Computed values

| Crystal | Theory | Minimum Bi-Br distance from the central atom to a ligand [Å] | Longest Bi–Br distance from central atom to ligand [Å] | IAO atomic charge at the Bi centre [e] | Bader charge of the central Bi atom [e] | Internuclear distance between the central atoms [Å] |
|---|---|---|---|---|---|---|
| gaseous [BiBr3]2 | PBE0-D3(BJ) | 2.592 | 3.481 | 0.97 | 1.41 | 4.085 |